Calculated properties

Compound, Symmetry, Method, Mean atomic volume [A^3/atom]
MoRuAg, I4mm, LAK, 17.0
ordered In0.75Al0.25P, Pmm2, PET-OMat-S (machine-learned potential), 24.9
SSeSi, P21, r2SCAN+D3(BJ), 24.8
Al3AuGe2Y3, P-62m, DFT (r2SCAN), 20.3